Simulation summary

formula	case	method	remark	energy of the oxygen-poor interface relative to the stoichiometric one (uncorrected, chemical potential set by O2 at 0 K) [eV per O removed]
a shorted capacitor of polar (Pca21) Hf0.5Zr0.5O2 (001) between RuAl(110) electrodes	8 cation planes thick, ordered alloy, CsCl-type RuAl strained to fit the film, abrupt single-domain model, polarization counted from cubic fluorite, with 1 O removed for each outermost cation at its top interface, polarized toward the top interface	spin-polarized r2SCAN+rVV10 on geometries relaxed without spin	not checked against measurements; includes any change in the interface's reconstruction	4.30
a shorted capacitor of polar (Pca21) Hf0.5Zr0.5O2 (001) between Ta-ended TaN(111) electrodes	8 cation planes thick, ordered alloy, rock-salt TaN strained to fit the film, abrupt single-domain model, polarization counted from cubic fluorite, with 1/2 O removed for each outermost cation at its top interface, polarized away from the top interface	spin-polarized r2SCAN+rVV10 on geometries relaxed without spin	not checked against measurements; an electrode reconstructed; an electrode reconstructed in the reference capacitor; includes any change in the interface's reconstruction	5.28
orthorhombic (Pca2_1) ZrO2(111) ferroelectric capacitor with Ru(0001) electrodes at zero bias	6 cation planes thick, hcp Ru strained to fit the film, abrupt single-domain model, polarization counted from cubic fluorite, with 1/2 O removed for each outermost cation at its top interface, polarized away from the top interface	PBEsol with a finer k-mesh on r2SCAN+rVV10 geometries	not checked against measurements; includes any change in the interface's reconstruction	3.62
(001)-oriented polar orthorhombic Hf0.5Zr0.5O2 (space group Pca2_1) between short-circuited nitrogen-terminated TiN(111) electrodes	8 cation planes thick, ordered alloy, rock-salt TiN strained to fit the film, abrupt single-domain model, polarization counted from cubic fluorite, with 1 O removed for each outermost cation at its top interface, polarized away from the top interface	r2SCAN+rVV10	not checked against measurements; an electrode reconstructed in the reference capacitor; includes any change in the interface's reconstruction	1.62